We ran r²SCAN on Sn₃Ga₃Au₄ (P3m1, No. 156) and found that its N(EF) including spin-orbit coupling is 0.33 per eV per atom.
We ran r²SCAN on RuHfC (P6̄2m, No. 189) and found that its N(EF) including spin-orbit coupling is 0.43 per eV per atom and its cohesion energy calculated with SO coupling is 6.92 eV/atom.
When GaV₆Sb (Pm3̄, No. 200) is calculated with r²SCAN, the N(EF) including spin-orbit coupling is 1.24 per eV per atom.
We ran r²SCAN on La3Pt4Ge2Si2 (Immm) and found that its N(EF) including spin-orbit coupling is 0.56 per eV per atom.
When Ga₄PtPdY₂ (Amm2, No. 38) is calculated with r²SCAN, the N(EF) including spin-orbit coupling is 0.36 per eV per atom.
When Al₅AgPtLa (Imm2, No. 44) is calculated with r²SCAN, the N(EF) including spin-orbit coupling is 0.30 per eV per atom.
When Hf₂InTe₄ (P2/m, No. 10) is calculated with r²SCAN+rVV10, the N(EF) including spin-orbit coupling is 0.38 per eV per atom.
When Bi₃Er₅ (Pnma, No. 62) is calculated with r²SCAN+rVV10, the N(EF) including spin-orbit coupling is 0.65 per eV per atom.